Computed values

When Se 3d core-level photoemission in stannite CdCu2Se4Sn (reference: 2H-NbSe2, in space group 194) is calculated with DFT (r2SCAN), the binding energy E_B (E_F = 0) is 54.14 eV, the binding energy shift ΔE_B is 1.04 eV, the core-level shift in the initial-state approximation is 0.83 eV and the screening contribution to the core-level shift is 0.22 eV.